At the r²SCAN with half a core hole level, an O atom (neighbours Ga at 1.89 Å (which has 4 O), Zn at 1.98 Å (4 O), Zn at 2.07 Å (4 O), In at 2.24 Å (5 O); 3.23 Å from the defect) at an O vacancy (charge +2; the missing O was bonded to 1 In, 1 Ga and 1 Zn; nearest metals Zn at 2.0 Å, Ga at 2.3 Å, In at 2.5 Å, Ga at 3.1 Å and Ga at 3.3 Å) in amorphous-phase InGaZnO$_4$ (broadening of 1 eV, energy axis shifted so the ZnO peak matches experiment) (remark: such values missed their lab check; a learned potential made the glass) shows a X-ray absorption onset E$_{onset}$ at the O K edge (0.25 Mb criterion) of 532.46 eV, a centroid energy of the O K-edge absorption spectrum between 528 and 548 eV of 538.65 eV, an O K-edge XAS peak position (1st of 3 peaks) of 535.2 eV, an energy position of oxygen K-edge XANES peak 2 of 3 of 537.2 eV and a photon energy at the 3rd of 3 O K-edge absorption maxima of 542.2 eV.